r²SCAN gives an amorphous SiO2–HfO2 dielectric stack incorporating a layer of Gd–Sn–O with cation fractions of 50% Gd and 50% Sn (remark: a learned potential made the glass) a threshold shift of -0.133 V, an added thickness of 2.68 Å and an energy per cation from its crystalline oxide of 0.249 eV.
r²SCAN predicts that amorphous SiO2/HfO2 with an oxide layer of 50% Ba and 50% Mo (remark: a learned potential made the glass) has a threshold shift of -0.801 V, an added thickness of 3.77 Å and an energy per cation from its crystalline oxide of -1.27 eV.
r²SCAN predicts that an amorphous SiO2–HfO2 dielectric stack incorporating an interlayer of gallium oxide (remark: a learned potential made the glass) has a threshold shift of 0.137 V, an added thickness of 2.05 Å and an energy per cation from its crystalline oxide of 0.316 eV.
r²SCAN gives an amorphous SiO2–HfO2 dielectric stack incorporating a layer of Ti–Y–O with cation fractions of 50% Ti and 50% Y (remark: a learned potential made the glass) a threshold shift of -0.155 V, an added thickness of 2.51 Å and an energy per cation from its crystalline oxide of -0.047 eV.